Crystal  Symmetry  Functional  Result
Ca2NpPuP4  P2/m  r²SCAN  nearest neighbours (Np–P) 2.79 Å; nearest neighbours (Pu–P) 2.80 Å; nearest neighbours (Ca–P) 2.96 Å
Y$_3$CoRu$_2$ intermetallic  P4/mmm, No. 123  r²SCAN  nearest neighbours (Y–Ru) 2.92 Å; nearest neighbours (Y–Co) 2.94 Å